First-principles data

formula  system  method  remark  result
amorphous In-Ga-Zn oxide (In:Ga:Zn = 1:2:1)  O atom (neighbours Ga at 1.86 Å (which has 3 O), Zn at 1.96 Å (4 O), In at 2.17 Å (6 O); 3.42 Å from the defect) at an O vacancy holding one H (charge 0; as H on metal; the missing O was bonded to 2 In and 1 Ga; nearest metals Zn at 1.7 Å, Ga at 1.9 Å, In at 2.4 Å, In at 2.5 Å and In at 3.8 Å)  r2SCAN  a learned potential made the glass; it may ionize in a larger cell; this form is never the stable one in HSE06  atomic s spin population ρs in the PAW sphere 0.009 electrons; spin-up minus spin-down p occupancy of the atom's PAW sphere 0.055 electrons
amorphous InGaZnO4 generated with a cooling rate of 3 K/ps  Zn atom (neighbours O at 1.89, 1.98 and 2.00 Å; nearest metal Ga at 2.78 Å; 2.04 Å from the defect) at an O vacancy (charge +1; the missing O was bonded to 1 Ga and 2 Zn; nearest metals Ga at 1.5 Å, Zn at 2.0 Å, Zn at 2.0 Å, Ga at 2.9 Å and Ga at 3.0 Å)  LAK on r²SCAN geometries  a learned potential made the glass; this form is never the stable one in HSE06  atomic s spin population ρs in the PAW sphere 0.017 electrons; spin-up minus spin-down p occupancy of the atom's PAW sphere 0.029 electrons; spin-up minus spin-down d occupation in the atom's PAW sphere 0.017 electrons
amorphous Ga-Zn oxide (Ga:Zn = 5:1)  Ga atom (neighbours O at 1.84, 1.89, 1.95, 2.01 and 2.02 Å; nearest metal Ga at 2.81 Å; 4.15 Å from the defect) at an O vacancy (charge +1; the missing O was bonded to 2 Ga and 2 Zn; nearest metals Ga at 1.8 Å, Zn at 2.0 Å, Zn at 2.2 Å, Ga at 2.3 Å and Ga at 3.2 Å)  r2SCAN  a learned potential made the glass; this form is never the stable one in HSE06  atomic s spin population ρs in the PAW sphere 0.005 electrons; spin-up minus spin-down p occupancy of the atom's PAW sphere 0.005 electrons; spin-up minus spin-down d occupation in the atom's PAW sphere 0.001 electrons
amorphous Ga-Zn mixed oxide with a molar Ga-to-Zn ratio of 1:2  Zn atom (neighbours O at 1.94, 1.94, 1.99 and 2.14 Å; nearest metal Ga at 2.80 Å; 3.04 Å from the defect) at an O vacancy holding one H (charge 0; as H on metal; the missing O was bonded to 1 Ga and 2 Zn; nearest metals Ga at 1.8 Å, Zn at 1.9 Å, Zn at 2.1 Å, Zn at 3.0 Å and Ga at 3.4 Å)  HSE06 on r²SCAN geometries  a learned potential made the glass; this form is never the stable one in HSE06  atomic s spin population ρs in the PAW sphere 0.002 electrons; spin-up minus spin-down p occupancy of the atom's PAW sphere 0.003 electrons; spin-up minus spin-down d occupation in the atom's PAW sphere 0.001 electrons
a-InGaZnO (In:Ga:Zn = 1:3:6)  O atom (neighbours Ga at 1.88 Å (which has 4 O), Zn at 1.93 Å (4 O), Zn at 1.95 Å (4 O), In at 2.63 Å (4 O); 3.05 Å from the defect) at an O vacancy (charge +1; the missing O was bonded to 1 In and 2 Zn; nearest metals In at 2.0 Å, Zn at 2.5 Å, Zn at 2.9 Å, Zn at 2.9 Å and Zn at 3.0 Å)  HSE06 on r²SCAN geometries  a learned potential made the glass; it may ionize in a larger cell; this form is never the stable one in HSE06  atomic s spin population ρs in the PAW sphere 0.008 electrons; spin-up minus spin-down p occupancy of the atom's PAW sphere 0.035 electrons
a-InGaZnO (In:Ga:Zn = 1:1:2)  In atom (neighbours O at 1.99, 2.10, 2.13, 2.14 and 2.16 Å; nearest metal Zn at 3.03 Å; 4.24 Å from the defect) at interstitial H (charge 0; as H on metal; nearest metals Zn at 1.7 Å, In at 2.2 Å, Zn at 2.4 Å, Zn at 2.6 Å and Zn at 3.2 Å)  LAK on r²SCAN geometries  a learned potential made the glass; the structure isn't a minimum in HSE06; this form is never the stable one in HSE06  atomic s spin population ρs in the PAW sphere -0.001 electrons; spin-up minus spin-down p occupancy of the atom's PAW sphere 0.000 electrons; spin-up minus spin-down d occupation in the atom's PAW sphere 0.001 electrons
a-InGaZnO (In:Ga:Zn = 1:4:1)  O atom (neighbours Ga at 1.91 Å (which has 4 O), Zn at 1.99 Å (5 O), Ga at 2.02 Å (5 O), Zn at 2.14 Å (4 O); 2.33 Å from the defect) at an O vacancy holding two H (charge +1; as two H on metals; the missing O was bonded to 3 Ga and 1 Zn; nearest metals Ga at 1.8 Å, Ga at 2.0 Å, Ga at 2.4 Å, Zn at 2.5 Å and Ga at 3.5 Å)  HSE06 on r²SCAN geometries  a learned potential made the glass; the structure isn't a minimum in HSE06; this form is never the stable one in HSE06  atomic s spin population ρs in the PAW sphere 0.007 electrons; spin-up minus spin-down p occupancy of the atom's PAW sphere 0.100 electrons
a-InGaZnO (In:Ga:Zn = 2:1:1)  In atom (neighbours O at 2.13, 2.15, 2.21, 2.23, 2.27 and 2.37 Å; nearest metal Zn at 3.08 Å; 4.11 Å from the defect) at an O vacancy (charge +1; the missing O was bonded to 1 In, 1 Ga and 1 Zn; nearest metals Ga at 1.7 Å, In at 1.9 Å, Zn at 2.0 Å, Ga at 3.2 Å and Zn at 3.5 Å)  LAK on r²SCAN geometries  a learned potential made the glass; this form is never the stable one in HSE06  atomic s spin population ρs in the PAW sphere 0.001 electrons; spin-up minus spin-down p occupancy of the atom's PAW sphere 0.000 electrons; spin-up minus spin-down d occupation in the atom's PAW sphere 0.000 electrons
amorphous In-Ga mixed oxide with a molar In-to-Ga ratio of 1:1  In atom (neighbours O at 2.08, 2.08, 2.10, 2.10 and 2.19 Å; nearest metal Ga at 2.93 Å; 4.74 Å from the defect) at an O vacancy (charge +1; the missing O was bonded to 1 In and 2 Ga; nearest metals Ga at 1.7 Å, In at 1.9 Å, Ga at 2.6 Å, Ga at 3.3 Å and In at 3.4 Å)  HSE06 on r²SCAN geometries  a learned potential made the glass; this form is never the stable one in HSE06  atomic s spin population ρs in the PAW sphere 0.002 electrons; spin-up minus spin-down p occupancy of the atom's PAW sphere 0.002 electrons; spin-up minus spin-down d occupation in the atom's PAW sphere 0.001 electrons
amorphous Ga-Zn mixed oxide with a molar Ga-to-Zn ratio of 1:1  O atom (neighbours Ga at 1.82 Å (which has 4 O), Ga at 1.84 Å (3 O), Zn at 2.03 Å (4 O); 2.61 Å from the defect) at an O vacancy (charge +1; the missing O was bonded to 2 Ga and 1 Zn; nearest metals Zn at 1.5 Å, Ga at 1.8 Å, Ga at 3.0 Å, Ga at 3.1 Å and Ga at 3.3 Å)  LAK on r²SCAN geometries  a learned potential made the glass; this form is never the stable one in HSE06  atomic s spin population ρs in the PAW sphere 0.006 electrons; spin-up minus spin-down p occupancy of the atom's PAW sphere 0.075 electrons
Ga2O3 in the amorphous phase  Ga atom (neighbours O at 1.91, 1.94, 1.94, 2.00 and 2.08 Å; nearest metal Ga at 2.84 Å; 5.34 Å from the defect) at interstitial H (charge 0; as a hydroxyl; nearest metals Ga at 2.2 Å, Ga at 2.6 Å, Ga at 2.7 Å, Ga at 2.7 Å and Ga at 2.7 Å)  LAK on r²SCAN geometries  a learned potential made the glass; this form is never the stable one in HSE06  atomic s spin population ρs in the PAW sphere 0.004 electrons; spin-up minus spin-down p occupancy of the atom's PAW sphere 0.003 electrons; spin-up minus spin-down d occupation in the atom's PAW sphere 0.001 electrons
a-InGaZnO (In:Ga:Zn = 5:1:6)  H atom (neighbours Zn at 1.70 Å (which has 4 O), In at 2.28 Å (4 O); nearest O at 2.39 and 2.46 Å) with the most spin in its sphere at interstitial H (charge 0; as H on metal; nearest metals Zn at 1.7 Å, In at 2.3 Å, In at 2.5 Å, In at 3.1 Å and Zn at 3.2 Å)  HSE06 on r²SCAN geometries  a learned potential made the glass; the structure isn't a minimum in HSE06; this form is never the stable one in HSE06  atomic s spin population ρs in the PAW sphere 0.233 electrons
amorphous In-Zn mixed oxide with a molar In-to-Zn ratio of 5:1  O atom (neighbours In at 2.18 Å (which has 5 O), In at 2.19 Å (6 O), In at 2.25 Å (5 O), In at 2.42 Å (6 O); 3.49 Å from the defect) at an O vacancy (charge +1; the missing O was bonded to 1 In and 2 Zn; nearest metals Zn at 1.8 Å, In at 2.0 Å, Zn at 2.3 Å, In at 3.1 Å and In at 3.6 Å)  HSE06 on r²SCAN geometries  a learned potential made the glass; it may ionize in a larger cell; this form is never the stable one in HSE06  atomic s spin population ρs in the PAW sphere 0.005 electrons; spin-up minus spin-down p occupancy of the atom's PAW sphere 0.050 electrons
amorphous In-Ga mixed oxide with a molar In-to-Ga ratio of 3:1  In atom (neighbours O at 2.12, 2.28, 2.28, 2.33 and 2.42 Å; nearest metal Ga at 2.97 Å; 2.02 Å from the defect) with the most spin in its sphere at an O vacancy (charge +1; the missing O was bonded to 4 In; nearest metals In at 2.0 Å, In at 2.2 Å, In at 2.3 Å, In at 3.0 Å and Ga at 3.2 Å)  HSE06 on r²SCAN geometries  a learned potential made the glass; it may ionize in a larger cell; this form is never the stable one in HSE06  atomic s spin population ρs in the PAW sphere 0.206 electrons; spin-up minus spin-down p occupancy of the atom's PAW sphere 0.065 electrons; spin-up minus spin-down d occupation in the atom's PAW sphere 0.002 electrons
amorphous In-Zn oxide (In:Zn = 1:1)  Zn atom (neighbours O at 1.92, 1.98, 1.98 and 2.02 Å; nearest metal Zn at 3.06 Å; 4.19 Å from the defect) at interstitial H (charge 0; as H on metal; nearest metals Zn at 1.7 Å, In at 2.1 Å, In at 2.4 Å, In at 3.0 Å and In at 3.3 Å)  r2SCAN  a learned potential made the glass; the structure isn't a minimum in HSE06; this form is never the stable one in HSE06  atomic s spin population ρs in the PAW sphere -0.002 electrons; spin-up minus spin-down p occupancy of the atom's PAW sphere 0.000 electrons; spin-up minus spin-down d occupation in the atom's PAW sphere 0.013 electrons